formula; system; theory; remark; result
Zr(cyclo[CCHCHCHCH])(N(CH3)2)3 adsorbed on Al-terminated D023-ZrAl3(110); -; rev-vdW-DF2; this method missed its lab check; formation energy (reference phases: Zr(s), CH4(g), NH3(g), H2(g)) 7.29 eV
a Si vacancy near the interface of SiO2 on the polar faces of 4H-SiC (model 4); 1.3 Å into the 4H-SiC from interface 2, the C face, (000-1), of 4H-SiC against SiO2, at a site bonded to 4 C, Fermi level at the VBM of 4H-SiC, against Si; HISS; "one site in one model; the defect moves or rebonds away from this site; not checked against measurements"; "E^f (q = -1) 7.18 eV; E^f (q = -2) 11.18 eV"
cyclo[CCHCHCHCH] adsorbed on Ru/Si-terminated CsCl-type RuSi(110) precovered with 14.4 Si per nm²; supercell area of 0.97 nm²; RPBE//rev-vdW-DF2; the same calculation in rev-vdW-DF2 missed its lab check on clean surfaces; "ΔEf [CH4(g)/H2(g) reference] 7.17 eV; adsorption energy relative to that on the clean surface (positive = destabilized) -0.16 eV"
interstitial O atom in the vicinity of the a-La2O3/a-SiO2 interface; 4.4 Å into the amorphous La2O3 from interface 1, bonded to 2 La + 1 Si at charge +2, bonded to 2 La + 1 Si at charge -2, Fermi level at the VBM of amorphous La2O3, against O2 molecules; HISS; "one site in one model; includes a wider rearrangement of the stack; the defect moves or rebonds away from this site; not checked against measurements"; E^f (q = -1) 2.67 eV
atomic H adsorbed on Ni/Si-terminated NiSi(111) precovered with 1.9 dmap per nm²; 1.54 nm² cell, dmap: 1-dimethylamino-2-propoxide; RPBE//rev-vdW-DF2; "the same calculation in rev-vdW-DF2 missed its lab check on clean surfaces; the layer rearranges into a lower form than its reference"; formation energy relative to H2(g) -0.52 eV
V_O filled by one H in amorphous In-Si-O, In:Si = 14:1; mean over sites, EF = E_CBM, vs. ½O2 and ½H2; HSE06 (relaxed in HSE06); "a learned potential made the glass; not checked against measurements"; defect formation energy E^f[X^q] for q = +1 2.64 eV
H_i in a-In-Y-O (In:Y = 5:1); mean over 5 sites with 3 In around the hydroxyl's O, Fermi level at the conduction band minimum, against ½H2; DFT-HSE06; "a learned potential made the glass; not checked against measurements"; defect formation energy E^f[X^q] for q = +1 -0.65 eV
interstitial O near the interface of ZrO2/SiO2 on Si(001); 1.5 Å into the amorphous SiO2 from interface 3, the second interface of SiO2 with ZrO2, bonded to 1 O + 1 Si at charge 0, bonded to 2 Si at charge -2, Fermi level at the VBM of Si, against O2 molecules; DFT-r2SCAN; "one site in one model; not converged with the cell's size; not checked against measurements"; "E^f (q = -1) 0.08 eV; E^f (q = -2) -1.35 eV"
NH2NH adsorbed on the Rh (100) facet; -; RPBE//rev-vdW-DF2; the same calculation in rev-vdW-DF2 missed its lab check; ΔEf [NH3(g)/H2(g) reference] 1.40 eV
SiH2CH3 adsorbed on silicon-terminated PtSi(011) (lattice axes b < a < c) with a precoverage of 7.6 F per nm²; supercell area of 1.58 nm²; r2SCAN+rVV10//rev-vdW-DF2; "the same calculation in rev-vdW-DF2 missed its lab check on clean surfaces; the surface itself rearranges; the layer rearranges into a lower form than its reference; may include a further rebuilding of the surface"; "formation energy relative to CH4(g), SiH4(g) and H2(g) -0.37 eV; adsorption energy relative to that on the clean surface (positive = destabilized) 0.55 eV"
CH3C(CH3)NC(CH3)N on Al/Ni-terminated NiAl(110) with 12.8 preadsorbed Al atoms/nm²; supercell area of 0.94 nm²; optB88-vdW//rev-vdW-DF2; the same calculation in rev-vdW-DF2 missed its lab check on clean surfaces; "formation energy relative to CH4(g), NH3(g) and H2(g) 3.52 eV; adsorption energy relative to that on the clean surface (positive = destabilized) -0.74 eV"
O_i in a-In-Zn-O (In:Zn = 2:1); at a site where it rests at charge 0 as a peroxide ion, with O bonded to In at 2.16 Å, In at 2.36 Å, In at 2.43 Å, In at 2.57 Å, and O bonded to In at 2.20 Å, In at 2.31 Å, Fermi level at the conduction band minimum, against ½O2; DFT-r2SCAN; "a learned potential made the glass; not checked against measurements, and a related check on crystals missed; one site in one model; includes a lasting rearrangement of the glass"; defect formation energy E^f[X^q] for q = 0 0.75 eV
an O vacancy near the interface of SiO2 on relaxed Si0.5Ge0.5(001); 3.1 Å into the amorphous SiO2 from interface 1, at a site bonded to 2 Si, Fermi level at the VBM of Si0.5Ge0.5, against O2 molecules; DFT-r2SCAN; "one site in one model; not checked against measurements"; "E^f (q = +1) 8.52 eV; E^f (q = 0) 5.74 eV"
interstitial hydrogen close to the interface of o-Hf0.5Zr0.5O2(100) with amorphous Al2O3; 0.9 Å into the orthorhombic Hf0.5Zr0.5O2 from interface 2, bonded to 1 O at charge +1, bonded to 1 Al + 1 Hf + 1 Zr at charge -1, Fermi level at the VBM of orthorhombic Hf0.5Zr0.5O2, against H2 molecules; HISS; "one site in one model; the H stays a proton, with its electrons on the stack's own atoms; not checked against measurements"; E^f (q = 0) 2.33 eV
interstitial O atom in the vicinity of the a-HfO2/a-In2O3 interface; located 2.5 Å inside the amorphous HfO2 layer from interface 1, coordinated by 2 Hf + 1 O at charge +2 and by 3 Hf at charge -2, Fermi level set to the amorphous In2O3 VBM, chemical potential from the O2 molecule; DFT-r2SCAN; "one site in one model; its depth differs with its charge; not checked against measurements"; E^f (q = +2) 0.08 eV
Rh(PF3) adsorbed on Al/Rh-terminated RhAl(110) precovered with 11.9 Al per nm²; 1.01 nm² cell; rev-vdW-DF2; this method missed its lab check on clean surfaces; "formation energy (reference phases: Rh(s), HF(g), PH3(g), H2(g)) -4.33 eV; adsorption energy relative to that on the clean surface (positive = destabilized) -2.18 eV"
atomic tantalum adsorbed on the Al-terminated (110) surface of Al3Ta with 2.9 preadsorbed iodine atoms per nm²; supercell area of 1.4 nm²; RPBE//rev-vdW-DF2; "the same calculation in rev-vdW-DF2 missed its lab check on clean surfaces; an adsorbed state may be short-lived"; "ΔE_form vs. Ta(s) 0.76 eV; adsorption energy relative to that on the clean surface (positive = destabilized) -1.27 eV"
CH adsorbed on Al-terminated γ-TiAl(110) precovered with 15.3 Al per nm²; supercell area of 1.37 nm²; rev-vdW-DF2; this method missed its lab check on clean surfaces; "ΔEf [CH4(g)/H2(g) reference] 1.11 eV; adsorption energy relative to that on the clean surface (positive = destabilized) 0.42 eV"
zinc substituting for hafnium near the interface of amorphous HfO2 on amorphous InGaZn4O7; interface 2, 1.1 Å into amorphous HfO2, O coordination 6, Fermi energy at the top of the a-InGaZn4O7 valence band, referenced to hcp Zn and hcp Hf; HISS; "one site in one model; not converged with the cell's size; a hybrid's energy for a metal is a doubtful reference; not checked against measurements"; E^f (q = -2) 12.82 eV
O interstitial in low-density amorphous InGaZnO4 (5.53 g/cm³); at a site where it rests at charge 0 as a peroxide ion, with O bonded to Zn at 1.89 Å, In at 2.10 Å, and O bonded to Ga at 1.88 Å, Zn at 2.13 Å, Fermi level at the conduction band minimum, against ½O2; HISS; "a learned potential made the glass; not checked against measurements, and a related check on crystals missed; a single hole may be bound too weakly; one site in one model"; defect formation energy E^f[X^q] for q = -1 -0.07 eV
a Si vacancy near the interface of HfO2 on Si(001); 4.6 Å into the Si from interface 2, the lower (001) face of Si against HfO2, at a site bonded to 4 Si, Fermi level at the VBM of Si, against Si; DFT-HSE06; "one site in one model; a nearby site is lower; a lower state of another sort isn't counted; the defect moves or rebonds away from this site; not converged with the cell's size; not checked against measurements"; E^f (q = -1) 4.35 eV
interstitial O atom in the vicinity of the a-HfO2/a-Al2O3 interface; located 1.7 Å inside the amorphous Al2O3 layer from interface 1, coordinated by 2 Al + 1 Hf at charge +2 and by 3 Al at charge -2, Fermi level set to the amorphous HfO2 VBM, chemical potential from the O2 molecule; HISS; "one site in one model; not checked against measurements"; E^f (q = 0) 0.77 eV
Al(N(CH3)2)(acac) adsorbed on Al/Cu-terminated θ-CuAl2(101); acac: acetylacetonate; optB88-vdW//rev-vdW-DF2; the same calculation in rev-vdW-DF2 missed its lab check; energy of formation from Al(s), CH4(g), H2O(g), NH3(g) and H2(g) 2.98 eV
interstitial In atom in the vicinity of the a-HfO2/a-In3GaZn2O8 interface; 5.3 Å into the amorphous HfO2 from interface 1, bonded to 6 O at charge +3, bonded to 1 Hf + 4 O at charge +1, Fermi level at the VBM of amorphous In3GaZn2O8, against tetragonal In; DFT-r2SCAN; "one site in one model; includes a wider rearrangement of the stack; the defect moves or rebonds away from this site; not converged with the cell's size; its depth differs with its charge; not checked against measurements"; E^f (q = +3) -1.64 eV
SiH3 adsorbed on the Si-terminated (011) surface of MnP-type RhSi (axes b < a < c) with 10.1 F per nm² adsorbed beforehand; supercell area of 1.58 nm²; r2SCAN+rVV10//rev-vdW-DF2; "the same calculation in rev-vdW-DF2 missed its lab check on clean surfaces; the surface itself rearranges; the layer rearranges into a lower form than its reference; the layer has a lower arrangement that the search missed; may include a further rebuilding of the surface"; ΔEf [SiH4(g)/H2(g) reference] -1.53 eV
CH3CH2O on Ir(111) with 1.9 preadsorbed MeCp ligands per nm²; supercell area of 1.61 nm²; optB88-vdW//rev-vdW-DF2; the same calculation in rev-vdW-DF2 missed its lab check on clean surfaces; formation energy relative to CH4(g), H2O(g) and H2(g) 1.43 eV
Se on Si's site near the interface of pseudomorphic Si0.75Ge0.25 on Si(001); 2.0 Å into the Si from interface 1, at a site bonded to 4 Si, Fermi level at the VBM of Si0.75Ge0.25, against trigonal Se and Si; DFT-r2SCAN; "one site in one model; not checked against measurements"; "E^f (q = +2) 1.19 eV; E^f (q = +1) 1.19 eV; E^f (q = 0) 1.54 eV"
nitrogen substituting for oxygen near the interface of amorphous HfO2 on amorphous SiO2; 1.3 Å into the amorphous HfO2 from interface 1, at a site bonded to 3 Hf, Fermi level at the VBM of amorphous HfO2, against N2 molecules and O2 molecules; HISS; "one site in one model; a nearby site is lower; a lower state of another sort isn't counted; includes a wider rearrangement of the stack; not converged with the cell's size; not checked against measurements"; E^f (q = +4) -3.95 eV
interstitial Zn near the interface of amorphous SiO2 on amorphous InGaZnO4 (model 2); 0.7 Å into the amorphous SiO2 from interface 1, bonded to 4 O at charge +2, bonded to 4 O at charge 0, Fermi level at the VBM of amorphous InGaZnO4, against hcp Zn; DFT-r2SCAN; "one site in one model; not checked against measurements"; E^f (q = +1) -1.45 eV
O_i in a-In-Ga-O (In:Ga = 1:2); where, in charge state 0, a peroxide bond joins an O with 1.91 and 1.94 Å bonds to Ga and an O with 1.99 and 2.03 Å bonds to Ga, EF at the conduction band bottom, referenced to half the energy of O2; DD-PBE0; "a learned potential made the glass; not checked against measurements, and a related check on crystals missed; a single hole may be bound too weakly; one site in one model; includes a lasting rearrangement of the glass"; defect formation energy E^f[X^q] for q = -1 -0.06 eV
CH3CH adspecies on the Al termination of Ni2Al3(10-11); -; RPBE//rev-vdW-DF2; the same calculation in rev-vdW-DF2 missed its lab check; ΔEf [CH4(g)/H2(g) reference] 1.41 eV
O_i in a-In-Ga-O (In:Ga = 2:1); where the defect of charge 0 is a peroxide species, first O coordinated to Ga at 1.92 Å and In at 2.18 Å, second to In at 2.15 and 2.26 Å, EF at the bottom of the conduction band, with respect to 1/2 O2; DD-PBE0; "a learned potential made the glass; not checked against measurements, and a related check on crystals missed; one site in one model"; "defect formation energy E^f[X^q] for q = 0 0.89 eV; defect formation energy E^f[X^q] for q = -2 -1.39 eV"